Simulation summary

DFT-PBEsol gives the (010) face of ordered Ga₀.₅Al₀.₅N in Cm (film thickness 4.7 Å) an electron affinity χ of 3.88 eV.
AM05 gives TiNbGe₂Si₂ in C2 a density of states within about 0.2 eV of the Fermi energy of 0.272 states/eV per atom.